Calculated properties

crystal & symmetry & functional & result & measured \\
\hline
1T-LiTiS2 & P-3m1 & r2SCAN+rVV10 & density 3.11 g/cm³; signed distance to the hull of all other phases (positive above) -37 meV atom⁻¹; atomisation energy per atom 4.82 eV atom⁻¹; Fermi-level density of states 0.33 per eV per atom & - \\
Mo1 Tc1 Zr8 & P4/m, no. 83 & DFT (r2SCAN) & density 7.19 g/cm³; signed distance to the hull of all other phases (positive above) 20 meV atom⁻¹; atomisation energy per atom 5.84 eV atom⁻¹; Fermi-level density of states 1.08 per eV per atom & - \\
kesterite Cu2ZnGeS4 & I-4 & DFT (r2SCAN) & density 4.41 g/cm³; signed distance to the hull of all other phases (positive above) -6 meV atom⁻¹; atomisation energy per atom 3.69 eV atom⁻¹ & Cu2ZnGeS4 (orthorhombic wurtz-stannite, Pmn21): density = 4.35 g/cm³ (calculated from X-ray cell) \\
Ir2 K1 Te2 & I4/mmm, no. 139 & r2SCAN+rVV10 & density 9.90 g/cm³; signed distance to the hull of all other phases (positive above) 453 meV atom⁻¹; atomisation energy per atom 4.30 eV atom⁻¹; Fermi-level density of states 0.44 per eV per atom & - \\
Cl6 K1 S1 & R$\bar{3}$m, no. 166 & DFT (r2SCAN) & density 2.30 g/cm³; signed distance to the hull of all other phases (positive above) 127 meV atom⁻¹; atomisation energy per atom 2.07 eV atom⁻¹; Fermi-level density of states 0.39 per eV per atom & - \\
As3 Si1 Zr2 & P$\bar{4}$m2, no. 115 & DFT (r2SCAN) & density 6.49 g/cm³; atomisation energy per atom 5.01 eV atom⁻¹; Fermi-level density of states 0.262 per eV per atom & - \\
Al4 C1 O3 S1 & Cmc2$_1$, no. 36 & DFT (r2SCAN) & density 2.70 g/cm³; signed distance to the hull of all other phases (positive above) 208 meV atom⁻¹; atomisation energy per atom 5.67 eV atom⁻¹ & - \\
F7 P1 Sr1 & P2$_1$/m, no. 11 & DFT (r2SCAN) & density 3.42 g/cm³; atomisation energy per atom 4.58 eV atom⁻¹ & - \\
Th3RhAl5 & P-62m & DFT (r2SCAN) & density 7.79 g/cm³; signed distance to the hull of all other phases (positive above) 37 meV atom⁻¹; atomisation energy per atom 5.19 eV atom⁻¹; Fermi-level density of states 0.36 per eV per atom & - \\
La2PdSb2 & P-6m2 & r2SCAN+rVV10 & density 7.05 g/cm³; atomisation energy per atom 5.00 eV atom⁻¹; Fermi-level density of states 0.038 per eV per atom & - \\
Br1 I1 Tl2 & Fm$\bar{3}$m, no. 225 & rev-vdW-DF2 & density 7.44 g/cm³; signed distance to the hull of all other phases (positive above) 11 meV atom⁻¹ & - \\
beta-SnS & - & vdW-DF-cx & density 5.36 g/cm³; signed distance to the hull of all other phases (positive above) 9 meV atom⁻¹ & SnS (Pnma): density = 5.08 g/cm³ (288 to 298 K) \\
Ge1 Nb1 Th1 & P4/nmm, no. 129 & DFT (r2SCAN) & density 9.65 g/cm³; signed distance to the hull of all other phases (positive above) 4 meV atom⁻¹; atomisation energy per atom 6.02 eV atom⁻¹; Fermi-level density of states 0.60 per eV per atom & - \\
B1 N6 P3 & P6$_3$/m, no. 176 & DFT (r2SCAN) & density 2.87 g/cm³; signed distance to the hull of all other phases (positive above) 377 meV atom⁻¹; atomisation energy per atom 4.74 eV atom⁻¹ & - \\
Pb1 Sn2 & I4$_1$/amd, no. 141 & DFT (r2SCAN) & density 6.56 g/cm³; signed distance to the hull of all other phases (positive above) 88 meV atom⁻¹; atomisation energy per atom 3.02 eV atom⁻¹; Fermi-level density of states 0.12 per eV per atom & - \\
Ge4 Pb1 S5 & Amm2, no. 38 & vdW-DF3-opt2 & density 4.94 g/cm³ & - \\